Relaxed structures from a DFT study of these cases:
- an O vacancy with added F near the interface of monoclinic HfO2(001) on amorphous SiO2
- an O vacancy near the interface of monoclinic HfO2(001) on amorphous SiO2

They can include metastable forms and reference structures, such as a clean host or a free molecule. Learned potentials proposed many of the starting structures, and made any amorphous part.

A periodic cell (FHf50O177Si39, charge +1), relaxed in HSE06:
267
Lattice="11.4649 0 0 0.1224 11.5557 0 0 0 26.6217" pbc="T T T"
O 10.517 1.832 0.114
O 0.529 4.103 0.073
O 2.875 8.66 0.095
O 7.93 8.796 0.086
O 3.471 11.343 0.103
O 1.217 6.774 0.247
O 6.179 4.211 0.332
O 2.797 2.313 0.522
O 9.64 5.306 0.508
O 0.588 9.332 0.505
O 7.468 0.237 0.633
Hf 5.699 11.415 0.678
F 5.338 7.089 0.779
Hf 10.016 9.024 0.964
Hf 3.255 6.75 1.065
Hf 0.797 2.231 1.231
Hf 7.792 4.466 1.262
Hf 9.14 0.776 1.41
Hf 4.755 3.194 1.398
Hf 0.072 5.564 1.597
Hf 2.419 10.12 1.554
Hf 6.879 8.025 1.714
O 1.207 0.318 1.785
O 8.323 2.661 1.816
O 3.665 4.907 1.792
O 5.87 9.711 1.883
O 10.621 7.356 2.014
O 5.478 1.443 2.365
O 7.726 6.172 2.428
O 10.132 10.666 2.404
O 0.9 3.789 2.553
O 3.282 8.351 2.564
O 10.834 1.735 2.743
O 1.732 6.275 2.744
O 8.58 8.662 2.71
O 6.325 3.999 2.835
O 3.877 10.947 2.786
O 3.546 2.844 3.224
O 10.306 5.105 3.217
O 8.155 0.546 3.286
O 1.259 9.735 3.267
O 5.853 7.547 3.431
Hf 7.155 2.274 3.703
Hf 2.628 4.594 3.713
Hf 9.497 6.964 3.73
Hf 0.346 11.552 3.668
Hf 4.84 9.342 3.757
Hf 3.978 1.047 4.042
Hf 1.769 7.938 4.149
Hf 8.67 10.305 4.121
Hf 10.863 3.331 4.177
Hf 6.311 5.667 4.185
O 1.946 0.778 4.414
O 8.862 3.026 4.512
O 4.324 5.362 4.492
O 6.659 9.999 4.461
O 11.235 7.535 4.563
O 5.869 1.307 5.037
O 1.314 3.627 5.104
O 8.214 5.928 5.099
O 10.552 10.553 5.05
O 3.645 8.248 5.153
O 11.162 1.466 5.339
O 4.387 10.716 5.349
O 6.613 3.775 5.39
O 2.066 6.071 5.386
O 8.966 8.377 5.361
O 3.603 2.043 5.898
O 10.501 4.385 5.948
O 1.365 8.966 5.912
O 8.282 11.296 5.921
O 5.954 6.603 6.029
Hf 1.603 1.729 6.299
Hf 6.282 10.953 6.309
Hf 8.486 4.046 6.359
Hf 3.928 6.348 6.383
Hf 10.855 8.614 6.356
Hf 9.91 0.414 6.728
Hf 5.324 2.747 6.732
Hf 0.775 5.059 6.8
Hf 7.698 7.343 6.8
Hf 3.112 9.65 6.758
O 2.145 11.438 7.042
O 8.977 2.23 7.135
O 4.378 4.533 7.145
O 6.724 9.12 7.104
O 11.324 6.852 7.234
O 10.882 10.266 7.644
O 6.208 1.038 7.659
O 1.653 3.344 7.711
O 8.571 5.648 7.758
O 4.003 7.948 7.761
O 0.108 1.276 7.948
O 4.788 10.507 7.931
O 7.026 3.611 7.995
O 2.45 5.906 8.027
O 9.357 8.183 8.024
O 8.828 0.071 8.515
O 4.281 2.425 8.535
O 2.009 9.291 8.502
O 11.156 4.698 8.609
O 6.666 7.024 8.668
Hf 7.914 1.862 8.914
Hf 1.092 11.104 8.886
Hf 3.327 4.201 8.982
Hf 5.67 8.798 8.95
Hf 10.232 6.503 9.075
Hf 4.701 0.59 9.296
Hf 0.159 2.886 9.383
Hf 7.099 5.198 9.447
Hf 9.378 9.818 9.371
Hf 2.491 7.545 9.465
O 2.707 0.252 9.665
O 7.391 9.527 9.73
O 9.639 2.427 9.869
O 5.096 4.882 9.864
O 0.529 7.088 9.923
O 11.258 10.13 10.201
O 6.587 0.84 10.255
O 2.023 3.177 10.304
O 8.968 5.364 10.383
O 4.431 7.732 10.386
O 0.467 0.987 10.548
O 7.34 3.284 10.533
O 5.139 10.225 10.514
O 2.837 5.599 10.632
O 9.696 7.91 10.719
O 4.317 1.617 11.066
O 2.114 8.822 11.103
O 8.97 10.945 11.134
O 11.253 3.862 11.249
Hf 2.319 1.207 11.536
O 6.718 6.11 11.507
Hf 9.218 3.615 11.593
Hf 4.711 5.914 11.635
Hf 7.061 10.456 11.61
Hf 0.114 8.24 11.715
Hf 6.128 2.195 11.803
Hf 10.756 11.528 11.837
Hf 3.857 9.46 11.905
Hf 1.553 4.589 12.038
O 3.018 11.13 12.335
Hf 8.404 7.026 12.401
O 7.519 8.754 12.373
O 5.009 3.856 12.49
O 1.462 6.861 12.573
O 11.011 9.826 12.703
O 9.634 1.647 12.794
O 2.543 2.888 12.847
O 7.207 0.667 12.878
O 7.614 3.065 13.042
O 4.007 7.691 12.99
O 0.693 0.645 13.15
O 9.342 4.944 13.079
O 5.453 10.51 13.086
O 10.479 7.064 13.172
O 3.282 5.38 13.271
Si 3.997 3.109 13.549
O 4.78 1.601 13.596
O 0.461 4.769 13.646
Si 2.715 6.873 13.592
Si 8.248 1.7 13.65
Si 10.579 5.575 13.936
Si 5.032 0.054 14.239
O 1.601 9.818 14.264
O 8.058 6.922 14.367
Si 0.824 11.276 14.469
O 10.78 11.011 15.049
O 3.899 3.52 15.06
O 2.304 7.404 15.062
O 3.916 11.062 15.072
O 8.199 1.677 15.27
O 6.137 0.254 15.384
O 10.399 5.375 15.53
Si 1.615 8.797 15.537
O 8.967 9.09 15.55
O 1.505 0.401 15.719
Si 8.217 7.654 15.778
O 11.535 8.644 15.957
Si 10.35 9.764 16.005
Si 6.89 1.388 16.237
Si 2.896 11.125 16.305
O 6.001 2.742 16.436
O 6.764 7.866 16.423
Si 4.609 3.585 16.496
O 2.457 9.596 16.676
O 4.78 5.159 16.791
O 9.013 6.869 16.98
Si 10.244 5.833 17.07
O 3.532 2.969 17.515
O 10.223 10.319 17.498
O 3.405 0.324 17.569
O 0.135 6.557 17.568
O 4.564 7.712 17.649
O 7.204 0.779 17.697
Si 6.069 8.324 17.789
Si 4.187 6.156 17.927
O 6.305 9.909 17.88
O 2.606 5.996 18.099
O 10.014 4.658 18.203
Si 3.071 1.695 18.372
O 1.497 1.715 18.694
Si 7.029 11.087 18.717
Si 1.192 6.36 18.763
Si 10.058 10.585 19.066
O 6.631 7.704 19.192
O 4.937 5.683 19.276
O 10.74 0.371 19.438
O 8.465 10.691 19.372
O 1.325 7.706 19.628
O 3.967 1.731 19.697
Si 10.708 4.368 19.67
O 0.65 5.169 19.71
Si 0.381 1.465 19.843
O 10.747 9.384 19.913
O 5.956 11.403 19.879
O 11.012 2.827 19.997
Si 6.115 6.446 20.059
O 7.352 5.457 20.311
Si 0.724 8.912 20.484
O 1.82 10.115 20.453
Si 4.814 0.793 20.687
O 9.781 4.863 20.903
O 1.18 0.994 21.194
O 5.815 1.73 21.526
Si 8.318 5.021 21.525
O 5.458 6.833 21.501
Si 2.197 11.234 21.573
O 3.799 11.544 21.554
O 5.196 4.207 22.023
O 0.54 8.477 22.042
O 7.734 3.614 22.139
Si 6.239 3.016 22.374
Si 5.036 5.717 22.59
O 8.309 6.209 22.656
O 1.712 10.608 23.015
O 3.57 5.878 23.194
Si 0.745 9.335 23.389
O 6.083 2.484 23.909
O 6.033 5.84 23.86
Si 7.417 6.626 23.95
O 10.78 9.808 23.959
O 7.119 8.186 24.223
O 10.152 0.702 24.341
O 11.269 2.986 24.431
O 1.752 4.687 24.423
O 8.285 10.424 24.499
O 3.559 1.444 24.605
Si 3.261 5.189 24.631
O 1.337 8.409 24.583
O 10.743 5.503 24.759
Si 9.814 10.77 24.795
Si 4.839 2.438 24.909
O 4.179 3.896 24.975
Si 0.358 4.359 25.075
Si 11.116 1.612 25.214
O 8.175 6.069 25.275
Si 7.275 9.417 25.273
O 1.151 1.081 25.69
O 5.951 10.193 25.724
O 3.488 6.183 25.833
Si 9.705 6.222 25.754
Si 2.785 1.111 25.987
O 10.194 7.715 26.017
Si 1.379 8.258 26.174
O 5.25 1.843 26.384
O 9.967 10.758 26.418

A periodic cell (FHf50O177Si39, net moment 1 μB), relaxed in HSE06:
267
Lattice="11.4649 0 0 0.1224 11.5557 0 0 0 26.6217" pbc="T T T"
O 10.516 1.85 0.119
O 0.56 4.107 0.077
O 2.844 8.659 0.088
O 7.955 8.89 0.106
O 3.455 11.336 0.089
O 6.106 4.226 0.335
O 1.182 6.783 0.252
O 2.793 2.313 0.518
O 9.66 5.306 0.511
O 0.567 9.349 0.51
O 7.448 0.243 0.652
Hf 5.684 11.35 0.691
F 5.207 7.189 0.792
Hf 9.98 9.043 0.967
Hf 3.226 6.746 1.065
Hf 0.798 2.244 1.233
Hf 7.723 4.6 1.244
Hf 9.105 0.831 1.411
Hf 4.744 3.19 1.402
Hf 2.41 10.121 1.546
Hf 0.059 5.577 1.608
Hf 6.935 7.866 1.68
O 1.205 0.328 1.784
O 8.301 2.725 1.801
O 3.632 4.9 1.803
O 5.843 9.646 1.822
O 10.614 7.366 2.028
O 5.477 1.45 2.383
O 10.113 10.694 2.401
O 0.897 3.791 2.559
O 3.252 8.36 2.564
O 10.832 1.75 2.748
O 7.787 6.116 2.652
O 8.589 8.65 2.718
O 6.28 4.028 2.837
O 1.725 6.284 2.756
O 3.893 10.952 2.756
O 3.526 2.834 3.235
O 8.157 0.578 3.295
O 10.351 5.13 3.269
O 1.25 9.747 3.267
O 5.835 7.494 3.412
Hf 0.22 0.004 3.656
Hf 7.157 2.312 3.672
Hf 2.633 4.596 3.708
Hf 4.88 9.314 3.687
Hf 9.499 6.973 3.756
Hf 3.993 1.037 4.03
Hf 1.778 7.95 4.143
Hf 8.675 10.311 4.09
Hf 10.866 3.34 4.177
Hf 6.327 5.66 4.231
O 1.949 0.773 4.415
O 6.671 10.001 4.439
O 8.864 3.054 4.518
O 4.322 5.352 4.515
O 11.252 7.553 4.581
O 5.878 1.318 5.036
O 10.554 10.554 5.045
O 1.317 3.627 5.113
O 3.656 8.243 5.144
O 8.239 5.937 5.202
O 11.164 1.464 5.34
O 4.401 10.706 5.323
O 6.622 3.779 5.402
O 2.062 6.076 5.396
O 8.972 8.389 5.375
O 3.611 2.037 5.903
O 1.379 8.983 5.915
O 8.288 11.293 5.914
O 10.513 4.371 5.979
O 5.956 6.618 6.058
Hf 1.611 1.73 6.285
Hf 10.869 8.62 6.349
Hf 6.29 10.956 6.281
Hf 8.498 4.054 6.369
Hf 3.929 6.354 6.375
Hf 9.912 0.412 6.713
Hf 5.329 2.744 6.721
Hf 3.133 9.655 6.732
Hf 0.785 5.061 6.796
Hf 7.715 7.345 6.816
O 2.159 11.441 7.043
O 8.984 2.226 7.138
O 6.731 9.127 7.103
O 4.383 4.532 7.15
O 11.327 6.854 7.242
O 10.89 10.274 7.644
O 6.218 1.04 7.656
O 1.664 3.349 7.716
O 8.585 5.646 7.809
O 4.011 7.959 7.762
O 0.119 1.281 7.947
O 4.795 10.516 7.922
O 7.035 3.616 8.002
O 2.46 5.914 8.032
O 9.368 8.188 8.034
O 8.835 0.072 8.514
O 4.291 2.426 8.538
O 2.021 9.296 8.497
O 11.173 4.705 8.628
O 6.675 7.031 8.686
Hf 7.923 1.863 8.905
Hf 5.678 8.805 8.936
Hf 1.105 11.106 8.871
Hf 3.337 4.203 8.972
Hf 10.244 6.506 9.076
Hf 4.715 0.591 9.284
Hf 0.172 2.885 9.375
Hf 2.501 7.555 9.45
Hf 9.389 9.826 9.361
Hf 7.114 5.2 9.451
O 2.72 0.251 9.666
O 7.402 9.533 9.728
O 9.649 2.432 9.871
O 5.106 4.885 9.865
O 0.542 7.1 9.924
O 11.268 10.131 10.199
O 6.598 0.84 10.254
O 2.033 3.175 10.306
O 8.975 5.38 10.421
O 4.435 7.735 10.386
O 0.479 0.987 10.545
O 7.353 3.286 10.537
O 5.149 10.226 10.508
O 2.843 5.597 10.631
O 9.707 7.915 10.724
O 4.329 1.616 11.065
O 2.122 8.834 11.1
O 8.98 10.948 11.135
O 11.265 3.857 11.257
Hf 2.332 1.206 11.524
O 6.721 6.113 11.514
Hf 9.231 3.616 11.594
Hf 4.716 5.92 11.624
Hf 7.073 10.451 11.602
Hf 0.127 8.248 11.707
Hf 6.139 2.195 11.795
Hf 10.766 11.53 11.828
Hf 3.863 9.463 11.895
Hf 1.566 4.587 12.028
O 3.033 11.136 12.343
Hf 8.42 7.02 12.38
O 7.536 8.751 12.367
O 5.018 3.853 12.489
O 1.472 6.871 12.569
O 11.024 9.833 12.705
O 9.642 1.643 12.8
O 2.551 2.886 12.845
O 7.213 0.665 12.878
O 7.622 3.064 13.044
O 4.013 7.704 12.994
O 0.699 0.647 13.149
O 9.36 4.931 13.094
O 5.465 10.503 13.084
O 10.49 7.062 13.166
O 3.295 5.387 13.266
Si 4.006 3.102 13.541
O 4.788 1.596 13.597
Si 8.254 1.697 13.648
O 0.485 4.776 13.648
Si 2.724 6.878 13.585
Si 10.599 5.577 13.931
Si 5.038 0.048 14.232
O 1.608 9.816 14.263
O 8.064 6.917 14.354
Si 0.827 11.273 14.461
O 3.903 3.516 15.052
O 2.311 7.401 15.06
O 10.787 11.008 15.052
O 3.925 11.053 15.07
O 8.2 1.675 15.27
O 6.139 0.248 15.383
O 10.426 5.388 15.53
Si 1.621 8.793 15.531
O 8.973 9.083 15.548
O 1.511 0.398 15.712
Si 8.216 7.648 15.763
O 11.541 8.639 15.952
Si 10.355 9.758 16.001
Si 6.891 1.383 16.234
Si 2.9 11.121 16.297
O 6.001 2.736 16.437
O 6.761 7.872 16.406
Si 4.608 3.581 16.489
O 2.459 9.593 16.674
O 4.774 5.155 16.783
O 8.998 6.856 16.97
Si 10.241 5.836 17.066
O 3.527 2.964 17.505
O 10.225 10.31 17.495
O 3.408 0.32 17.563
O 0.111 6.583 17.589
O 4.56 7.71 17.631
O 7.205 0.772 17.694
Si 6.068 8.316 17.777
Si 4.172 6.156 17.912
O 6.305 9.901 17.885
O 2.588 6.006 18.072
O 10.021 4.646 18.184
Si 3.072 1.69 18.366
O 1.498 1.708 18.687
Si 7.03 11.082 18.717
Si 1.185 6.366 18.764
Si 10.062 10.578 19.062
O 6.625 7.681 19.174
O 4.905 5.681 19.267
O 10.741 0.368 19.432
O 8.467 10.684 19.368
O 1.334 7.702 19.64
O 3.97 1.73 19.688
Si 10.707 4.363 19.657
O 0.65 5.163 19.7
Si 0.383 1.461 19.839
O 10.754 9.379 19.907
O 5.959 11.405 19.877
O 11.014 2.823 19.986
Si 6.1 6.426 20.044
O 7.327 5.419 20.27
O 1.824 10.116 20.45
Si 0.729 8.913 20.49
Si 4.819 0.799 20.686
O 9.766 4.862 20.873
O 1.183 0.992 21.188
O 5.818 1.745 21.512
Si 8.301 5.024 21.496
O 5.452 6.826 21.483
O 3.803 11.549 21.548
Si 2.201 11.234 21.575
O 5.202 4.213 22.035
O 0.539 8.484 22.044
O 7.735 3.622 22.135
Si 6.242 3.019 22.384
Si 5.041 5.727 22.598
O 8.281 6.248 22.578
O 1.718 10.607 23.012
O 3.573 5.891 23.195
Si 0.736 9.344 23.395
O 6.094 2.462 23.907
O 6.046 5.872 23.85
Si 7.447 6.636 23.927
O 10.773 9.836 23.94
O 7.174 8.188 24.25
O 10.152 0.725 24.334
O 11.237 3.012 24.442
O 1.77 4.625 24.387
O 8.286 10.453 24.486
O 3.558 1.447 24.598
Si 3.26 5.17 24.62
O 1.313 8.414 24.587
O 10.815 5.553 24.783
Si 9.813 10.794 24.797
Si 4.849 2.428 24.916
O 4.207 3.895 24.928
Si 0.379 4.365 25.084
Si 11.107 1.631 25.219
O 8.249 5.991 25.168
Si 7.296 9.441 25.288
O 1.147 1.1 25.677
O 5.95 10.209 25.685
O 3.441 6.15 25.835
Si 9.723 6.228 25.759
Si 2.784 1.116 25.982
O 10.175 7.733 26.018
Si 1.343 8.266 26.183
O 5.238 1.834 26.389
O 9.975 10.784 26.412

A periodic cell (FHf50O177Si39, charge -1), relaxed in HSE06:
267
Lattice="11.4649 0 0 0.1224 11.5557 0 0 0 26.6217" pbc="T T T"
O 10.515 1.858 0.126
O 0.569 4.062 0.114
O 7.905 8.925 0.132
O 3.437 11.305 0.083
F 7.153 6.405 0.22
O 1.078 6.706 0.153
O 2.868 8.591 0.165
O 6.162 4.017 0.335
O 9.641 5.296 0.434
O 2.806 2.295 0.547
O 0.575 9.296 0.539
O 7.446 0.254 0.645
Hf 5.694 11.336 0.655
Hf 9.927 9.012 0.97
Hf 3.668 6.837 1.112
Hf 7.737 4.561 1.239
Hf 0.796 2.239 1.256
Hf 9.112 0.822 1.415
Hf 4.728 3.165 1.42
Hf 0.116 5.603 1.585
Hf 6.702 7.82 1.591
Hf 2.384 10.098 1.571
O 1.192 0.313 1.798
O 8.326 2.719 1.829
O 3.668 4.928 1.826
O 5.814 9.649 1.832
O 10.586 7.352 2.002
O 5.464 1.442 2.394
O 10.112 10.704 2.41
O 0.907 3.783 2.577
O 7.735 6.126 2.615
O 3.254 8.371 2.629
O 8.584 8.669 2.73
O 10.824 1.756 2.757
O 6.28 4.016 2.85
O 1.655 6.278 2.844
O 3.861 10.959 2.781
O 10.31 5.123 3.233
O 8.147 0.574 3.294
O 3.517 2.845 3.257
O 1.232 9.745 3.293
O 5.922 7.583 3.52
Hf 0.197 0.002 3.661
Hf 7.15 2.304 3.675
Hf 2.615 4.623 3.704
Hf 9.453 6.986 3.707
Hf 4.856 9.334 3.726
Hf 3.973 1.044 4.034
Hf 8.657 10.293 4.074
Hf 10.847 3.372 4.159
Hf 6.313 5.675 4.208
Hf 1.75 7.936 4.152
O 1.928 0.786 4.423
O 6.645 10.071 4.44
O 8.85 3.05 4.534
O 4.306 5.4 4.513
O 11.207 7.571 4.576
O 5.859 1.329 5.052
O 1.295 3.642 5.126
O 10.534 10.55 5.057
O 8.218 5.937 5.187
O 3.642 8.25 5.179
O 11.143 1.467 5.348
O 4.374 10.719 5.348
O 6.6 3.788 5.41
O 2.05 6.084 5.433
O 8.931 8.396 5.384
O 3.591 2.04 5.919
O 1.354 8.975 5.94
O 8.275 11.297 5.933
O 10.493 4.389 5.976
O 5.945 6.596 6.085
Hf 1.587 1.742 6.278
Hf 10.837 8.627 6.335
Hf 6.28 10.974 6.282
Hf 8.478 4.066 6.358
Hf 3.92 6.367 6.381
Hf 9.892 0.42 6.707
Hf 5.311 2.753 6.718
Hf 3.107 9.661 6.739
Hf 0.766 5.069 6.793
Hf 7.694 7.351 6.8
O 2.128 11.448 7.048
O 8.967 2.24 7.149
O 6.698 9.128 7.1
O 4.352 4.533 7.151
O 11.302 6.861 7.247
O 6.204 1.055 7.669
O 1.643 3.361 7.728
O 10.868 10.285 7.654
O 8.567 5.658 7.811
O 3.992 7.969 7.783
O 4.777 10.529 7.935
O 0.099 1.295 7.957
O 7.016 3.63 8.008
O 2.443 5.925 8.05
O 9.346 8.2 8.037
O 8.822 0.088 8.528
O 4.276 2.435 8.549
O 2.004 9.309 8.515
O 11.148 4.713 8.636
O 6.662 7.045 8.701
Hf 7.907 1.876 8.902
Hf 5.662 8.815 8.933
Hf 1.083 11.117 8.868
Hf 3.316 4.209 8.969
Hf 10.226 6.519 9.066
Hf 4.7 0.6 9.282
Hf 0.154 2.895 9.373
Hf 7.096 5.211 9.442
Hf 2.486 7.563 9.448
Hf 9.375 9.838 9.354
O 2.702 0.261 9.671
O 7.385 9.553 9.724
O 9.632 2.442 9.884
O 5.087 4.898 9.865
O 0.524 7.112 9.928
O 11.251 10.137 10.209
O 6.581 0.846 10.261
O 2.013 3.18 10.313
O 8.953 5.399 10.434
O 4.416 7.742 10.398
O 7.334 3.297 10.541
O 5.132 10.232 10.515
O 0.46 0.995 10.553
O 2.824 5.603 10.637
O 9.688 7.929 10.723
O 4.312 1.623 11.073
O 2.105 8.845 11.11
O 8.962 10.957 11.142
O 11.247 3.871 11.262
Hf 2.317 1.209 11.521
O 6.701 6.119 11.519
Hf 9.213 3.629 11.593
Hf 4.699 5.93 11.619
Hf 7.057 10.459 11.597
Hf 0.112 8.265 11.701
Hf 6.123 2.203 11.793
Hf 10.746 11.539 11.828
Hf 3.846 9.469 11.896
Hf 1.552 4.59 12.021
Hf 8.406 7.025 12.354
O 7.52 8.755 12.36
O 3.017 11.145 12.354
O 5 3.855 12.493
O 1.454 6.888 12.575
O 11.007 9.846 12.716
O 9.623 1.648 12.812
O 2.53 2.888 12.846
O 7.192 0.673 12.885
O 7.602 3.074 13.048
O 4 7.714 13
O 9.352 4.932 13.104
O 5.452 10.503 13.088
O 0.669 0.648 13.162
O 10.473 7.072 13.151
O 3.28 5.393 13.265
Si 3.986 3.101 13.536
O 4.767 1.596 13.602
O 0.479 4.786 13.648
Si 2.712 6.884 13.582
Si 8.232 1.707 13.65
Si 10.595 5.593 13.919
Si 5.017 0.05 14.23
O 8.037 6.914 14.334
O 1.593 9.813 14.265
Si 0.799 11.263 14.463
O 3.876 3.506 15.051
O 2.312 7.399 15.066
O 3.907 11.044 15.069
O 10.769 10.986 15.082
O 8.171 1.687 15.276
O 6.111 0.255 15.39
O 10.444 5.438 15.524
Si 1.611 8.786 15.528
O 8.96 9.052 15.575
O 1.489 0.395 15.71
Si 8.171 7.627 15.749
O 11.532 8.608 15.937
Si 10.346 9.723 16.016
Si 6.864 1.389 16.238
Si 2.879 11.12 16.291
O 6.71 7.879 16.368
O 5.971 2.742 16.454
Si 4.575 3.585 16.488
O 2.434 9.595 16.677
O 4.719 5.167 16.766
O 8.903 6.794 16.962
Si 10.193 5.834 17.06
O 3.494 2.971 17.507
O 10.238 10.246 17.523
O 3.395 0.322 17.552
O 4.508 7.725 17.594
O 7.189 0.764 17.692
O 11.455 6.646 17.66
Si 6.026 8.305 17.75
Si 4.088 6.178 17.871
O 6.292 9.885 17.885
O 2.497 6.054 17.994
O 10.02 4.588 18.12
Si 3.057 1.686 18.362
O 1.484 1.692 18.689
Si 7.02 11.068 18.712
Si 1.123 6.381 18.768
O 6.57 7.633 19.131
Si 10.057 10.547 19.083
O 4.773 5.696 19.246
O 10.734 0.344 19.43
O 8.458 10.668 19.361
Si 10.682 4.329 19.608
O 3.966 1.726 19.674
O 0.627 5.131 19.665
O 1.31 7.678 19.691
Si 0.372 1.44 19.841
O 5.95 11.394 19.872
O 10.994 2.799 19.977
Si 6.021 6.382 19.997
O 10.742 9.369 19.962
O 7.216 5.319 20.154
Si 0.722 8.901 20.543
O 1.819 10.103 20.469
Si 4.817 0.801 20.677
O 9.698 4.853 20.772
O 1.175 0.98 21.189
Si 8.23 5.03 21.384
O 5.415 6.795 21.445
O 5.823 1.752 21.484
O 3.802 11.553 21.54
Si 2.202 11.229 21.588
O 7.704 3.653 22.112
O 5.162 4.197 22.051
O 0.559 8.484 22.098
O 8.194 6.349 22.338
Si 6.226 3.018 22.383
Si 5.051 5.723 22.603
O 1.746 10.612 23.03
O 3.616 5.911 23.26
Si 0.774 9.348 23.452
O 6.115 5.875 23.799
Si 7.518 6.653 23.802
O 6.087 2.422 23.89
O 10.811 9.858 23.973
O 7.237 8.18 24.23
O 10.167 0.744 24.353
O 11.316 3.031 24.452
O 1.904 4.617 24.532
O 8.313 10.457 24.494
O 3.529 1.484 24.599
O 1.374 8.441 24.637
Si 3.379 5.206 24.713
O 10.976 5.594 24.783
O 8.474 5.896 24.823
Si 9.836 10.808 24.824
Si 4.859 2.409 24.928
O 4.309 3.911 24.991
Si 0.468 4.373 25.131
Si 11.128 1.655 25.234
Si 7.32 9.431 25.281
O 5.953 10.196 25.645
O 1.152 1.094 25.703
Si 9.782 6.212 25.683
O 3.668 6.228 25.88
Si 2.79 1.107 25.999
O 10.073 7.75 25.988
Si 1.371 8.195 26.237
O 5.206 1.751 26.379
O 9.986 10.79 26.437
